Crystal, Case, Theory, Remark, In 3d core-level shift (CLS) from the mean In binding energy in the pristine film [eV]
low-density non-crystalline InGaZnO4 (mass density 5.24 g/cm³), "In atom (with a share of the trapped electrons; neighbours O at 2.10, 2.25, 2.26 and 2.30 Å; nearest metal In at 2.74 Å; 1.98 Å from the defect) at an O vacancy holding one H (charge -1; as H on metal; the missing O was bonded to 2 In and 1 Ga; nearest metals In at 1.6 Å, In at 2.0 Å, In at 2.9 Å, In at 3.5 Å and Ga at 3.5 Å)", HSE06 ΔSCF on r²SCAN geometries, "not checked against measurements; a learned potential made the glass; metals trap two of the electrons, and in HSE06 such forms are almost never as stable as charge +1; without the cell's charged background, about 0.2 eV higher per unit of positive charge", -0.15